DFT results

- As$_{4}$CdIn$_{2}$Sn in I$\bar{4}$2m: DFT (PBEsol) incompressibility 55 GPa